First-principles data

| compound | symmetry | case | method | result |
|---|---|---|---|---|
| (110) Co2HfSc surface | P4/mmm, #123 | t_film = 6.6 Å | r2SCAN meta-GGA | work function φ 4.16 eV |
| Sn2IrRhBa | I-4m2, #119 | substitutional K on the Ba site, 1 in every 5 substituted | DFT (PBEsol) | substitution energy E_sub 1.45 eV |
| (100) ordered Hf0.5Ti0.5TaGe surface | I4mm, #107 | t_film = 5.7 Å | HSE06 hybrid DFT | density of states within about 0.2 eV of the Fermi energy 0.830 states/eV per atom |
| (001) PdSr2O3 surface | Immm, #71 | t_film = 12.7 Å | DFT (PBEsol) | surface formation energy 0.66 J/m^2 |